DFT results

* deposition of solid Ir from IrH(PF3)4 vapor and 9/2 equiv of O3 gas with release of 4 POF3, 9/2 O2 and 1/2 H2O as gases: RPBE//rev-vdW-DF2 (remark: this method missed its lab check, putting depositions too far uphill) electronic reaction energy -16.41 eV, reaction free energy with each gas at 1 bar (200 °C) -18.60 eV, reaction free energy with each gas at 1 bar (300 °C) -19.07 eV, reaction free energy with each gas at 1 bar (400 °C) -19.52 eV